Calculated properties

formula  symmetry  theory  highest-to-lowest directional ratio of lattice thermal conductivity κ_l at 300 K obtained by solving the BTE with HSE06  lowest principal lattice thermal conductivity κ_lat at T = 300 K with the HSE06 hybrid functional [W/(m K)]  mean relative phonon linewidth at 300 K (BTE, HSE06) [%]  direction-averaged lattice thermal conductivity κ_lat at 300 K from the HSE06 phonon BTE [W/(m K)]
ordered Mg0.2Zn0.8O  No. 156  Boltzmann equation in the hybrid HSE06  1.86  21.9  0.88  34.54